Computed values

r2SCAN meta-GGA predicts that an In atom (neighbours O at 2.12, 2.15, 2.18, 2.21, 2.28 and 2.28 Å; nearest metal Zn at 3.05 Å; 5.17 Å from the defect) at an O vacancy (charge +1; the missing O was bonded to 2 In and 1 Ga; nearest metals In at 1.1 Å, In at 2.4 Å, Ga at 2.9 Å, Ga at 3.3 Å and Zn at 3.7 Å) in amorphous InGaZnO4 (cooled at 270 K/ps) (remark: a learned potential made the glass; the structure isn't a minimum in HSE06; this form is never the stable one in HSE06) has a s-channel spin population in the atom's projector augmented-wave sphere of 0.001 electrons, a l = 1 projected spin population in the atom's PAW augmentation sphere of 0.001 electrons and a net spin of d character in the atom's projector augmented-wave sphere of 0.000 electrons.

LAK on r2SCAN geometries gives a Ga atom (neighbours O at 1.85, 1.93, 1.93, 1.98 and 2.10 Å; nearest metal Ga at 2.83 Å; 5.07 Å from the defect) at an O vacancy holding one H (charge 0; as H on metal; the missing O was bonded to 2 Ga and 1 Zn; nearest metals Ga at 1.8 Å, Ga at 2.1 Å, Zn at 2.4 Å, Ga at 3.6 Å and Ga at 3.6 Å) in amorphous gallium-zinc oxide (2:1 Ga:Zn) (remark: a learned potential made the glass; it may ionize in a larger cell; this form is never the stable one in HSE06) a s-channel spin population in the atom's projector augmented-wave sphere of 0.006 electrons, a l = 1 projected spin population in the atom's PAW augmentation sphere of 0.002 electrons and a net spin of d character in the atom's projector augmented-wave sphere of 0.001 electrons.

HSE06 on r2SCAN geometries predicts that a Zn atom (neighbours O at 1.96, 1.96, 2.00 and 2.00 Å; H at 1.69 Å; nearest metal Zn at 2.96 Å; 1.69 Å from the defect) at interstitial H (charge 0; as H on metal; nearest metals Zn at 1.7 Å, In at 2.1 Å, In at 2.5 Å, Zn at 2.9 Å and Zn at 3.0 Å) in amorphous indium-zinc oxide (1:2 In:Zn) (remark: a learned potential made the glass; the structure isn't a minimum in HSE06; this form is never the stable one in HSE06) has a s-channel spin population in the atom's projector augmented-wave sphere of -0.014 electrons, a l = 1 projected spin population in the atom's PAW augmentation sphere of -0.007 electrons and a net spin of d character in the atom's projector augmented-wave sphere of 0.085 electrons.

HSE06 on r2SCAN geometries gives a Ga atom (neighbours O at 1.82, 1.84, 1.87 and 1.88 Å; nearest metal Ga at 2.91 Å; 4.51 Å from the defect) at an O vacancy (charge +1; the missing O was bonded to 4 Ga; nearest metals Ga at 1.7 Å, Ga at 2.1 Å, Ga at 2.2 Å, Ga at 2.3 Å and Ga at 3.3 Å) in amorphous Ga2O3 (remark: a learned potential made the glass; this form is never the stable one in HSE06) a s-channel spin population in the atom's projector augmented-wave sphere of 0.003 electrons, a l = 1 projected spin population in the atom's PAW augmentation sphere of 0.004 electrons and a net spin of d character in the atom's projector augmented-wave sphere of 0.001 electrons.

r2SCAN meta-GGA predicts that an In atom (neighbours O at 2.12, 2.22, 2.23, 2.26, 2.31 and 2.31 Å; nearest metal Zn at 3.17 Å; 4.57 Å from the defect) at an O vacancy (charge +1; the missing O was bonded to 3 In and 1 Ga; nearest metals In at 1.9 Å, In at 2.0 Å, Ga at 2.4 Å, In at 2.8 Å and Zn at 3.3 Å) in amorphous indium gallium zinc oxide with an atomic ratio of In:Ga:Zn = 2:1:1 (remark: a learned potential made the glass; it may ionize in a larger cell; this form is never the stable one in HSE06) has a s-channel spin population in the atom's projector augmented-wave sphere of 0.005 electrons, a l = 1 projected spin population in the atom's PAW augmentation sphere of 0.002 electrons and a net spin of d character in the atom's projector augmented-wave sphere of 0.001 electrons.

r2SCAN meta-GGA gives a Zn atom (neighbours O at 1.84, 1.89 and 2.13 Å; nearest metal Ga at 2.72 Å; 2.14 Å from the defect) at an O vacancy holding one H (charge 0; as H on metal; the missing O was bonded to 2 Ga and 2 Zn; nearest metals Ga at 1.6 Å, Ga at 1.7 Å, Zn at 2.1 Å, Zn at 2.4 Å and Zn at 2.9 Å) in amorphous Ga-Zn oxide (Ga:Zn = 1:1) (remark: a learned potential made the glass; this form is never the stable one in HSE06) a s-channel spin population in the atom's projector augmented-wave sphere of 0.023 electrons, a l = 1 projected spin population in the atom's PAW augmentation sphere of 0.036 electrons and a net spin of d character in the atom's projector augmented-wave sphere of 0.014 electrons.

LAK on r2SCAN geometries gives a Ga atom (neighbours O at 1.84, 1.90, 1.93, 1.93 and 2.18 Å; nearest metal Ga at 2.86 Å; 3.8 Å from the defect) at an O vacancy (charge +1; the missing O was bonded to 1 Ga and 3 Zn; nearest metals Ga at 1.7 Å, Zn at 1.9 Å, Zn at 2.5 Å, Zn at 2.7 Å and Ga at 3.2 Å) in amorphous gallium-zinc oxide (1:5 Ga:Zn) (remark: a learned potential made the glass; this form is never the stable one in HSE06) a s-channel spin population in the atom's projector augmented-wave sphere of 0.001 electrons, a l = 1 projected spin population in the atom's PAW augmentation sphere of 0.002 electrons and a net spin of d character in the atom's projector augmented-wave sphere of 0.001 electrons.

LAK on r2SCAN geometries gives an In atom (neighbours O at 2.09, 2.14, 2.17, 2.21 and 2.27 Å; nearest metal Ga at 2.97 Å; 2.28 Å from the defect) with the most spin in its sphere at an O vacancy (charge +1; the missing O was bonded to 2 In, 1 Ga and 1 Zn; nearest metals Zn at 2.1 Å, In at 2.2 Å, In at 2.3 Å, Ga at 2.5 Å and In at 3.3 Å) in amorphous indium gallium zinc oxide with an atomic ratio of In:Ga:Zn = 1:2:1 (remark: a learned potential made the glass; this form is never the stable one in HSE06) a s-channel spin population in the atom's projector augmented-wave sphere of 0.049 electrons, a l = 1 projected spin population in the atom's PAW augmentation sphere of 0.052 electrons and a net spin of d character in the atom's projector augmented-wave sphere of 0.013 electrons.

LAK on r2SCAN geometries gives a Zn atom (neighbours O at 1.95, 1.95 and 1.98 Å; H at 1.68 Å; nearest metal Ga at 3.15 Å; 1.68 Å from the defect) at interstitial H (charge 0; as H on metal; nearest metals Zn at 1.7 Å, Zn at 1.8 Å, Zn at 3.0 Å, In at 3.6 Å and In at 3.7 Å) in amorphous indium gallium zinc oxide with an atomic ratio of In:Ga:Zn = 3:1:2 (remark: a learned potential made the glass; the structure isn't a minimum in HSE06; this form is never the stable one in HSE06) a s-channel spin population in the atom's projector augmented-wave sphere of 0.004 electrons, a l = 1 projected spin population in the atom's PAW augmentation sphere of 0.017 electrons and a net spin of d character in the atom's projector augmented-wave sphere of 0.040 electrons.

LAK on r2SCAN geometries predicts that an In atom (neighbours O at 2.06, 2.08, 2.19 and 2.26 Å; H at 1.81 Å; nearest metal Zn at 2.85 Å; 1.81 Å from the defect) at an O vacancy holding two H (charge +1; as two H on metals; the missing O was bonded to 1 In and 3 Zn; nearest metals Zn at 1.8 Å, Zn at 2.1 Å, In at 2.1 Å, Zn at 2.6 Å and Zn at 3.5 Å) in amorphous indium gallium zinc oxide with an atomic ratio of In:Ga:Zn = 1:1:2 (remark: a learned potential made the glass; this form is never the stable one in HSE06) has a s-channel spin population in the atom's projector augmented-wave sphere of 0.011 electrons, a l = 1 projected spin population in the atom's PAW augmentation sphere of 0.024 electrons and a net spin of d character in the atom's projector augmented-wave sphere of 0.010 electrons.

LAK on r2SCAN geometries gives a Zn atom (neighbours O at 1.96, 1.99 and 2.05 Å; H at 1.65 Å; nearest metal Zn at 3.02 Å; 1.65 Å from the defect) at an O vacancy holding one H (charge 0; as H on metal; the missing O was bonded to 2 In and 2 Zn; nearest metals Zn at 2.0 Å, In at 2.1 Å, In at 2.4 Å, Zn at 3.0 Å and Zn at 3.1 Å) in amorphous indium-zinc oxide (1:3 In:Zn) (remark: a learned potential made the glass; this form is never the stable one in HSE06) a s-channel spin population in the atom's projector augmented-wave sphere of 0.013 electrons, a l = 1 projected spin population in the atom's PAW augmentation sphere of 0.016 electrons and a net spin of d character in the atom's projector augmented-wave sphere of 0.006 electrons.

LAK on r2SCAN geometries gives a Ga atom (neighbours O at 1.82, 1.86 and 1.95 Å; nearest metal Ga at 2.79 Å; 1.83 Å from the defect) with the most spin in its sphere at an O vacancy (charge +1; the missing O was bonded to 3 Ga; nearest metals Ga at 1.8 Å, Ga at 2.2 Å, Ga at 2.2 Å, Ga at 2.7 Å and Ga at 3.4 Å) in amorphous In-Ga oxide (In:Ga = 1:5) (remark: a learned potential made the glass; this form is never the stable one in HSE06) a s-channel spin population in the atom's projector augmented-wave sphere of 0.165 electrons, a l = 1 projected spin population in the atom's PAW augmentation sphere of 0.118 electrons and a net spin of d character in the atom's projector augmented-wave sphere of -0.001 electrons.